Simulation summary

thallium gallium selenide (TlGaSe2) (space group No. 23), under uniaxial strain of +3% in the [010] direction by PBE → average electron effective mass 0.24 m0